amorphous HfO₂ surface with an OH density of 6.7 nm⁻², reaction [C3H7O]* + Hf(NMe2)4 → NMe2* + [C3H7O]Hf(NMe2)3 (Hf(NMe2)4 = tetrakis(dimethylamido)hafnium) at a full inhibitor layer of isopropanol (bound by iPrOH + OH* → C3H7O* + H2O; 5.0 per nm²), less one molecule per cell,, 1.19 nm² cell, gas at 10 Pa
functional: transition-state theory on rev-vdW-DF2//r²SCAN+rVV10
remark: not checked against measurements; an unconfirmed saddle; one patch of a glass that a learned potential made; with estimated vibrations
log10 of the site-normalized net reaction rate in s⁻¹ at 150 °C, with competing channels neglected: -38.6
log10 of the site-normalized net reaction rate in s⁻¹ at 250 °C, with competing channels neglected: -32.7
log10 of the site-normalized net reaction rate in s⁻¹ at 350 °C, with competing channels neglected: -28.7

clean Ru(0001) surface, reaction [C5H6O2]H* + CoCp2 → [C5H6O2]Co(C5H5)* + CpH (CoCp2 = bis(cyclopentadienyl)cobalt) at a full inhibitor layer of acetylacetone (enol) (bound by Hacac → C5H7O2* + ½ H2; 2.5 per nm²), 1.57 nm² cell, gas at 10 Pa
functional: transition-state theory on rev-vdW-DF2//r²SCAN+rVV10
remark: not checked against measurements; with estimated vibrations
lg(k/s⁻¹) for the reaction starting from the adsorbed state, 250 °C: -7.4

amorphous Si₃N₄ surface with 4.3 NH₂ nm⁻² and 4.3 NH nm⁻², reaction [C7H5O2]* + MoO2Cl2 → Cl* + [C7H5O2]MoO2Cl at a full inhibitor layer of benzoic acid (bound by PhCOOH + NH2* → C7H5O2* + NH3; 4.3 per nm²), less one molecule per cell,, 1.16 nm² cell, gas at 10 Pa
functional: transition-state theory on r²SCAN+rVV10
remark: not checked against measurements; an unconfirmed saddle; its edge-sharing tetrahedra may be unusually reactive; one patch of a glass that a learned potential made; the slab has a lower form; with estimated vibrations
log10 of the site-normalized net reaction rate in s⁻¹ at 250 °C, with competing channels neglected: -13.7
log10 of the site-normalized net reaction rate in s⁻¹ at 400 °C, with competing channels neglected: -10.8
log10 of the site-normalized net reaction rate in s⁻¹ at 550 °C, with competing channels neglected: -8.9

TiN(111) capped with a complete NH layer in place of the next N layer, reaction N-H* + HfCp(NMe2)3 → N-Hf(NMe2)3* + CpH (HfCp(NMe2)3 = (cyclopentadienyl)tris(dimethylamido)hafnium), 0.93 nm² cell
functional: optB88-vdW//r²SCAN+rVV10
remark: r2SCAN+rVV10 missed its lab check on barriers; crowded by its periodic images
Ea from the adsorbed state: 2.05 eV
apparent barrier (transition state vs. separated reactants): 0.94 eV

a-MoO₃ with 4.1 OH/nm² (Mo native oxide model), MoCl5 adsorbed on a full inhibitor layer of acetic acid (bound by AcOH + OH* → C2H3O2* + H2O; 4.1 per nm²), less one molecule per cell,, 1.46 nm² cell
functional: rev-vdW-DF2//r²SCAN+rVV10
remark: not checked against measurements; a structure isn't fully relaxed; one patch of a glass that a learned potential made; the reference layer relaxed to a lower form
energy change on adsorption of the intact molecule (negative if bound): -0.90 eV

amorphous SiO₂ surface with an OH density of 4.1 nm⁻², reaction C8H18O3P* + H2O → OctPO3H2 + OH* at a full inhibitor layer of octylphosphonic acid (bound by OctPO3H2 + OH* → PC8H18O3* + H2O; 4.1 per nm²), 1.45 nm² cell, gas at 10 Pa
functional: transition-state theory on ωB97M-V//r²SCAN+rVV10
remark: r2SCAN+rVV10 missed its lab check on layers' densities and losses; a higher saddle may lie on the way; no saddle was found; one patch of a glass that a learned potential made; the loss may only thin the layer; the reference surface relaxed to a lower form; the slab has a lower form
log10 of the site-normalized net reaction rate in s⁻¹ at 150 °C, with competing channels neglected: -5.5
log10 of the site-normalized net reaction rate in s⁻¹ at 250 °C, with competing channels neglected: -2.4
log10 of the site-normalized net reaction rate in s⁻¹ at 350 °C, with competing channels neglected: -0.3
log10 of the site-normalized net reaction rate in s⁻¹ at 450 °C, with competing channels neglected: 1.2

(2×1)-reconstructed Si₀.₅Ge₀.₅(100) with each dimer atom capped by one H, reaction PH2(tBu) → PH(tBu)* + H* (PH2(tBu) = (tert-butyl)phosphine), 1.22 nm² cell
functional: r²SCAN+rVV10
remark: one random arrangement of the alloy
d(P–Si) of the new bond in the product: 2.28 Å
d(H–Ge) of the new bond in the product: 1.53 Å

wurtzite-type CoO(0001) surface with a bridging OH coverage of 5.7 nm⁻² (model of the native oxide of Co), reaction [C6H6N]* + MoO2Cl2 → Cl* + [C6H6N]MoO2Cl at a full inhibitor layer of aniline (bound by aniline + OH* → C6H6N* + H2O; 3.6 per nm²), less one molecule per cell,, 1.40 nm² cell, gas at 10 Pa
functional: transition-state theory on optB88-vdW//r²SCAN+rVV10
remark: not checked against measurements; an unconfirmed saddle; other bonds change too; this method nearly closes the oxide's gap; with estimated vibrations
log10 of the site-normalized net reaction rate in s⁻¹ at 250 °C, with competing channels neglected: -1.6
log10 of the site-normalized net reaction rate in s⁻¹ at 400 °C, with competing channels neglected: 2.9
log10 of the site-normalized net reaction rate in s⁻¹ at 550 °C, with competing channels neglected: 4.1

clean W(110) surface, reaction [C6H5O]* + HfCl4 → Cl* + [C6H5O]HfCl3* at a full inhibitor layer of phenol (bound by phenol → C6H5O* + ½ H2; 2.7 per nm²), 1.48 nm² cell
functional: rev-vdW-DF2//r²SCAN+rVV10
remark: not checked against measurements
reaction energy from the separated reactants to the adsorbed products: -1.27 eV

hydroxylated hexagonal La2O3(0001), with 10.0 OH per nm², reaction MoO2Cl2 → MoO2Cl* + Cl* at a full inhibitor layer of butanethiol (bound by BuSH + OH* → C4H9S* + H2O; 5.8 per nm²), less one molecule per cell,, 1.20 nm² cell
functional: r²SCAN+rVV10
remark: not checked against measurements; the slab has a lower form; the surface has many forms, and lower ones may exist; the top may be a constrained point on the way into the layer; the top of the way in, as none of the reaction's own was located
apparent barrier (transition state vs. separated reactants): -0.38 eV
ΔETS = ETS(with inhibitor) − ETS(without inhibitor), best site on each surface: 2.67 eV

Si(100)(2×1) saturated with one NH₂/H pair per dimer (all NH₂ on one side of the row), reaction N-H* + Hf(NMe2)4 → N-Hf(NMe2)3* + HNMe2 (Hf(NMe2)4 = tetrakis(dimethylamido)hafnium) at a full inhibitor layer of butanethiol (bound by BuSH + NH2* → C4H9S* + NH3; 3.4 per nm²), less one molecule per cell,, 1.18 nm² cell
functional: HSE06-D3(BJ)//r²SCAN+rVV10
remark: not checked against measurements
reaction energy from the separated reactants to the adsorbed products: -0.35 eV

Mo(110) with a (2×1) array of threefold-coordinated O adatoms at a coverage of 0.5 ML, tetrakis(dimethylamido)hafnium adsorbed on a full inhibitor layer of aniline (bound by aniline → C6H6N* + ½ H2; 3.9 per nm²), 1.82 nm² cell
functional: transition-state theory on r²SCAN+rVV10
remark: not checked against measurements; with estimated vibrations
kB T² d ln k_des/dT for molecular desorption at 250 °C: 0.70 eV
log₁₀ of the Arrhenius prefactor for desorption of the intact molecule, in s⁻¹, at 250 °C: 19.1
150 °C rate constant for desorption as the intact molecule, as log10(k/s⁻¹): 10.8
250 °C rate constant for desorption as the intact molecule, as log10(k/s⁻¹): 12.4

clean Cu(111) surface, reaction Ru(EtCp)2 → C14H17Ru* + H* (by C-H scission; Ru(EtCp)2 = bis(ethylcyclopentadienyl)ruthenium) at a full inhibitor layer of octylphosphonic acid (bound by OctPO3H2 → PC8H18O3* + ½ H2; 5.4 per nm²), 1.48 nm² cell, gas at 10 Pa
functional: transition-state theory on rev-vdW-DF2//r²SCAN+rVV10
remark: not checked against measurements; a surface atom is drawn up, over an unknown barrier; from a constrained structure, not a true saddle; the final products' energy is unknown; the inhibitors move aside, over an unknown barrier; with estimated vibrations
log10 of the site-normalized net reaction rate in s⁻¹ at 150 °C, with competing channels neglected: -76.5
log10 of the site-normalized net reaction rate in s⁻¹ at 250 °C, with competing channels neglected: -62.0
log10 of the site-normalized net reaction rate in s⁻¹ at 350 °C, with competing channels neglected: -52.1

bare C54 TiSi₂(001) surface, MoCl5 adsorbed on a full inhibitor layer of bis(dimethylamino)dimethylsilane (bound by SiMe2(NMe2)2 → SiC4H12N* + C2H6N*; 1.3 per nm²), 1.57 nm² cell
functional: r²SCAN+rVV10
remark: the inhibitors move aside, over an unknown barrier; the slab has a lower form
shortest Cl–Ti distance between the molecule and the surface (Cl in the molecule, Ti in the surface): 2.35 Å
shortest Mo–Si distance between the molecule and the surface (Mo in the molecule, Si in the surface): 2.51 Å
vertical position of the precursor's Mo atom relative to the topmost non-hydrogen atom of the unperturbed layer, positive above: -1.5 Å

hydroxylated monoclinic ZrO2(-111), with 4.5 bridging OH per nm², carrying the product of O-H* + Ru(cymene)(chd) → O-Ru(cymene)(chd·H)*, reaction Ru(cymene)(chd·H)* + H2 → RuH(cymene)(chd·H)* + H* (with that H on an atom that held the fragment), 1.33 nm² cell, gas at 10 Pa
functional: transition-state theory on ωB97M-V//r²SCAN+rVV10
remark: not checked against measurements; a lower path may exist; with estimated vibrations
Arrhenius activation energy at 250 °C, relative to the adsorbed state: 0.96 eV
lg(k/s⁻¹) for the reaction starting from the adsorbed state, 250 °C: 3.4
log10 of the rate constant of the reverse reaction in s⁻¹ at 250 °C: 4.6
log10(r_fwd / s⁻¹) per site at 250 °C, reverse reaction neglected: -5.0

amorphous InGaZnO₄ surface with an OH density of 6.9 nm⁻², reaction O-H* + Hf(NEtMe)4 → O-Hf(NEtMe)3* + HNEtMe (Hf(NEtMe)4 = tetrakis(ethylmethylamido)hafnium), 2.33 nm² cell, gas at 10 Pa
functional: transition-state theory on optB88-vdW//r²SCAN+rVV10
remark: r2SCAN+rVV10 missed its lab check on sticking probabilities; includes a rearrangement of the surface; one patch of a glass that a learned potential made; other bonds change too; the adsorbed molecule has a nearly broken bond; the slab has a lower form
log10 of the site-normalized net reaction rate in s⁻¹ at 150 °C, with competing channels neglected: 4.1
log10 of the site-normalized net reaction rate in s⁻¹ at 250 °C, with competing channels neglected: 4.1
log10 of the site-normalized net reaction rate in s⁻¹ at 350 °C, with competing channels neglected: 4.0
log10 of the site-normalized net reaction rate in s⁻¹ at 450 °C, with competing channels neglected: 4.0